We ran DFT-PBEsol on SnInAg₄ (Amm2) and found that its N(E) within ~0.4 eV of E_F is 0.249 states/eV per atom, its highest zone-center phonon frequency of the computed cell is 154.4 cm-1 and its mixing enthalpy with respect to Cmcm Ag₂In and Cmcm Ag₂Sn is -6.789 meV atom⁻¹.

When HfIn₂O₅ (Cmcm) is calculated with PET-OMAD-S (machine-learned potential) (remark: without LO-TO splitting), the highest-frequency Γ mode without LO–TO splitting is 742 cm-1.

When HfAlNaO₄ (I4̄) (on the lattice of NaAlVO4) is calculated with DFT-r2SCAN (remark: without LO-TO splitting), the highest-frequency Γ mode without LO–TO splitting is 848 cm-1.

We ran HISS on NiTa (P4/nmm) (remark: without LO-TO splitting) and found that its highest-frequency Γ mode without LO–TO splitting is 243 cm-1.

We ran PET-OMat-S (machine-learned potential) on In₄HgSb₄S (R3m) and found that its V/N is 34.9 Å3/atom.

We ran DFT-HSE06 on FrYO2 (P63/mmc) and found that its Debye temperature Θ_D from the average sound velocity is 293.0 K.

When CeLiS₂ (R3̄m) is calculated with DFT-r2SCAN, the V/N is 22.6 Å3/atom.

When AuSr₂P (R3̄m) is calculated with mTASK, the m_h* (harmonic average over directions) is 0.980 m0.

We ran GFN1-xTB (tight binding) on Ga9NAs8 (P31m) (+1.6% biaxial strain in the (10-10) plane) and found that its V/N is 23.1 Å3/atom.

When In2B5P3As4 (R3m) is calculated with vdW-DF3-opt2, the N(E) within ~0.4 eV of E_F is 0.159 states/eV per atom.

When Ga₂PdRhTi₂ (P6̄m2) is calculated with DFT-HSE06, the theoretical bandgap energy is 0.00 eV.

When GaZnTi (P6̄m2) is calculated with HSEsol, the V/N is 14.7 Å3/atom.

When 3C-silicon carbide (+1.5% biaxial strain in the (111) plane) is calculated with HSE06+BSE, the refractive index n at 589 nm with electron-hole interaction is 2.779. Experimentally, unstrained SiC (cubic, F-43m) has a refractive index of 2.65 (at 589 nm).

We ran DFT-PBEsol on SnAuAg₄ (C2) and found that its V/N is 17.6 Å3/atom.

We ran CAM-B3LYP on LaFeF6 (Fm-3m) (+0.8% biaxial strain in the (110) plane) (remark: without LO-TO splitting) and found that its highest-frequency Γ mode without LO–TO splitting is 610 cm-1.

We ran DFT-PBEsol on BaSr₄S₅ (I4/mmm) and found that its total (electronic + ionic) dielectric constant is 12.6.